Simulation summary

Within LDA (VWN), TiVPd2Si4 (P4/mmm) is found to have a DOS within ~0.2 eV of E_F of 0.599 states/eV per atom.
Within DFT (r2SCAN), Nb3Mo4 (R3m, no. 160) is found to have a DOS within ~0.2 eV of E_F of 0.529 states/eV per atom.
Within BLYP, W2HfSi2C5 (P3m1) is found to have a DOS within ~0.2 eV of E_F of 0.556 states/eV per atom.
LaCoGa5 (P4/mmm, no. 123) was studied in GAM, where its DOS within ~0.2 eV of E_F equals 0.370 states/eV per atom.
IrNi2Ag (R-3m) was studied in PBEsol+SOC, where its DOS within ~0.2 eV of E_F equals 1.244 states/eV per atom.
Zn2YSnN (P4/mmm, no. 123) (same cell size and shape as Mg2YSnN) was studied in DFT (PBEsol), where its DOS within ~0.2 eV of E_F equals 0.171 states/eV per atom, its directionally averaged bare plasma frequency equals 3.617 eV, its ħω_p,ab equals 3.982 eV, its Drude plasma energy ħω_p along the c axis equals 2.744 eV, its (ρλ)_avg over directions equals 30.04 10⁻¹⁶ Ω m² and its in-plane ρ_0 × λ (⊥ c) equals 25.67 10⁻¹⁶ Ω m².
Pd2Ge (I4/mmm, no. 139) was studied in DFT (LDA), where its DOS within ~0.2 eV of E_F equals 0.290 states/eV per atom, its average band velocity magnitude at E_F equals 9.275 10⁵ m/s and its structural energy difference relative to the P-62m form equals 108.8 meV/atom.
Within AM05, BaPt2In2 (I4/mmm, no. 139) (at a pressure of 3 GPa) is found to have a DOS within ~0.2 eV of E_F of 0.571 states/eV per atom.
Within r2SCAN+rVV10, MnSeF (P3m1, no. 156) (strained +0.75% in shear between [11-20] and [1-100]) is found to have a DOS within ~0.2 eV of E_F of 0.324 states/eV per atom, an average band velocity magnitude at E_F of 3.210 10⁵ m/s, a spin polarization around the Fermi energy of 99.99 %, a maximum site-projected spin moment of 3.985 Bohr magnetons, an E(ε) − E(0) of 0.062 meV/atom and a stress in shear of 0.165 GPa.
Within r2SCAN+SOC, HfZrBi (I4/mmm, no. 139) is found to have a DOS within ~0.2 eV of E_F of 0.698 states/eV per atom.
V2PdCuS4 (P-3m1) was studied in r2SCAN+SOC, where its DOS within ~0.2 eV of E_F equals 0.398 states/eV per atom.
Within DFT (LDA), D022 TaAl3 is found to have a DOS within ~0.2 eV of E_F of 0.164 states/eV per atom and an average band velocity magnitude at E_F of 3.356 10⁵ m/s.
Within hybrid DFT (HSE06), Ru3CN2 (Amm2, no. 38) is found to have a DOS within ~0.2 eV of E_F of 0.359 states/eV per atom.
VGeO4 (I-4) (-2% uniaxial strain along [001]) was studied in DFT (PBEsol), where its DOS within ~0.2 eV of E_F equals 0.459 states/eV per atom, its spin polarization around the Fermi energy equals 99.97 %, its maximum site-projected spin moment equals 0.738 Bohr magnetons, its E(ε) − E(0) equals 0.912 meV/atom and its uniaxial stress (tension positive) equals -0.664 GPa.
YTiSe (P4/nmm, no. 129) was studied in r2SCAN+SOC, where its DOS within ~0.2 eV of E_F equals 0.401 states/eV per atom, its maximum site-projected spin moment equals 0.685 Bohr magnetons and its largest absolute orbital contribution to an atom's magnetic moment equals 0.015 Bohr magnetons.
Hf3ZrN (Pm-3m) was studied in DFT (PBEsol), where its DOS within ~0.2 eV of E_F equals 0.837 states/eV per atom, its VRH shear modulus G equals 85.59 GPa, its Young's modulus (Voigt–Reuss–Hill average) equals 217.1 GPa, its elastic tensor component C11 equals 245.7 GPa, its elastic tensor component C12 equals 111.1 GPa and its elastic tensor component C44 equals 100.5 GPa.
CV2 (P-3m1, no. 164) was studied in DFT (LDA), where its DOS within ~0.2 eV of E_F equals 0.566 states/eV per atom.
Within DFT (PBEsol), TiPTe (Immm, no. 71) (same cell size and shape as TiPSe) is found to have a DOS within ~0.2 eV of E_F of 0.099 states/eV per atom.
Within HISS, Lu2NiZn (Fm-3m, no. 225) is found to have a DOS within ~0.2 eV of E_F of 0.411 states/eV per atom and an average band velocity magnitude at E_F of 7.311 10⁵ m/s.
PtAg3 (Pm-3m, no. 221) was studied in rSCAN, where its DOS within ~0.2 eV of E_F equals 0.295 states/eV per atom and its average band velocity magnitude at E_F equals 9.739 10⁵ m/s.
Within LAK, La2Cd4Zn2GaSn (C222, no. 21) is found to have a DOS within ~0.2 eV of E_F of 0.327 states/eV per atom.
Within LAK, B19 VPt (Pmma, no. 51) (+3% strain applied along the [001] axis) is found to have a DOS within ~0.2 eV of E_F of 1.039 states/eV per atom, an average band velocity magnitude at E_F of 3.111 10⁵ m/s, an E(ε) − E(0) of 11.94 meV/atom and a uniaxial stress (tension positive) of 8.802 GPa.
Within DFT (r2SCAN), Si3C (Imm2) (on the lattice of Ge3C) is found to have a DOS within ~0.2 eV of E_F of 0.071 states/eV per atom.
In2Ga2N3As (Pmm2) (+2.4% biaxial strain in the (010) plane) was studied in hybrid DFT (HSE06), where its DOS within ~0.2 eV of E_F equals 0.076 states/eV per atom, its E(ε) − E(0) equals 12.94 meV/atom and its average of the two in-plane principal stresses (tension taken as positive) equals 5.391 GPa.